Computed values

When Ba2MgCdAs4 (I-4m2) (on the lattice of Ba2MgZnAs4) is calculated with HSE06, the calculated smallest direct gap is 0.307 eV.
We ran HSE06 on cadmium polonide (F$\bar{4}$3m) and found that its formation enthalpy is -0.42 eV per atom.
When the Mg-Nb-Cu compound MgNbCu$_{2}$ (Fm$\bar{3}$m) is calculated with r²SCAN, the formation enthalpy is 0.09 eV per atom.
We ran PBEsol on SnGe (tin germanide) (C2/m) and found that its DOS near E$_{F}$ (about ±0.2 eV) is 0.448 states/eV per atom.